DFT results

zinc blende gallium(III) phosphide (F-43m, cubic), zinc-for-gallium substitution complexed with an oxygen-for-phosphorus substitution (Zn_Ga–O_P), charge -1, spin 1/2, about Cs symmetry, nucleus: P with 4 Ga at 2.35 to 2.39 Å, 2.39 Å from the atom with the most spin | r2SCAN on HSE06 geometries (remark: this charge is never the stable one; the isotropic part lacks core polarization) | isotropic ³¹P hyperfine coupling a: 93.8 MHz | axial ³¹P hyperfine coupling b (A∥ = a + 2b): 13.9 MHz